{"compound": "gas-phase dissociation SiH2Et → SiHEt + H", "method": "CCSD(T)//ωB97X-D3(BJ)", "remark": "not checked against measurements", "bond dissociation energy at 0 K [eV]": 2.90}
{"compound": "elementary step SiH₂Cl₂* + * → SiH₂Cl* + Cl* on Mo(321)", "method": "rev-vdW-DF2", "remark": "this method missed its lab check; it probably has a faster way to split; the saddle is mainly another motion than the bond's breaking; further bonds break past the saddle", "activation barrier from the adsorbed reactant [eV]": 0.06, "energy of the transition state relative to the gas-phase reactant [eV]": -0.77}
{"compound": "Si-Si bond cleavage in Si(OH)₂F-SiH₃ (a cluster model of silicon) by HF₂⁻ in aqueous solution", "system": "3 added explicit waters, c(etchant) = 1 mol/L, along the associative path", "method": "ωB97M-V/SMD//B3LYP-D4", "remark": "this method missed its lab check", "electronic energy of the product complex relative to the separated reactants [kJ/mol]": -192.3}
{"compound": "HNMe2 adsorbed on bare bixbyite Y2O3(111)", "system": "molecularly adsorbed at 0.52 per nm²", "method": "r2SCAN+rVV10", "adsorption energy (negative if bound) [eV]": -1.25}
{"compound": "pristine C54 TiSi₂(001)", "system": "C atom (bonded to H and 2 C; one of 4 alike) of intact adsorbed CoCp2, surface coverage 0.64 nm⁻²", "method": "PBEsol ΔSCF on r2SCAN+rVV10 geometries", "remark": "not checked against measurements; the thin slab distorts; the surface is metastable, as it has a lower form; partly dissociated, with a bond stretched by over 18%; a charge-transfer final state, so the main line may lie higher", "core-level C 1s binding-energy shift (relative to C bonded to 4 H in gaseous CH4, after adding the adsorbate-free surface's work function) [eV]": -3.20}
{"compound": "InGaZnO₄ in a low-density amorphous state at 5.24 g/cm³", "system": "In atom (bonded to 5 O at 2.06 to 2.27 Å) (the higher in coupling of 2 such), pristine structure from quench run 5", "method": "DFT (r2SCAN)", "remark": "such values missed their lab check, which had only other elements; a learned potential made the glass", "quadrupole coupling C_Q of ¹¹⁵In [MHz]": 295, "field-gradient asymmetry η": 0.73}
{"compound": "a-InGaZnO (In:Ga:Zn = 5:1:6)", "system": "Zn atom (bonded to 5 O; to 4 O without the defect; 2.36 Å from the defect) at interstitial H (charge -1; as a hydroxyl; nearest metals Zn at 2.3 Å, Zn at 2.4 Å, Zn at 2.8 Å, Zn at 2.8 Å and In at 2.8 Å)", "method": "LAK on r2SCAN geometries", "remark": "such values missed their lab check; a learned potential made the glass; it may ionize in a larger cell; metals trap two of the electrons, and in HSE06 such forms are almost never as stable as charge +1; includes a lasting rearrangement of the glass", "quadrupole coupling C_Q of ⁶⁷Zn [MHz]": -10.4}
{"compound": "the reactant complex of the gas-phase reaction Hf(CH3)2Cp2 + Si(OH)2(OSiH3)2 → Hf(OSi(OH)(OSiH3)2)(CH3)2Cp + CpH", "system": "singlet; second reactant: a molecular model of a geminal silanol; surface modeled: silica", "method": "PW6B95-D3(BJ)//ωB97X-D3(BJ)", "remark": "not checked against measurements", "enthalpy at 298 K relative to the separated reactants [kJ/mol]": -30.4}